Computed values

Crystal  Symmetry  System  Functional  Density of states within about 0.2 eV of the Fermi level [states/eV per atom]
ZrTa2W3  P4/mmm  -  revTPSS  0.975
Lu4Ti2MgZnN2  I4/mmm  at the lattice parameters of Sc4Ti2MgZnN2  DFT-r2SCAN  0.496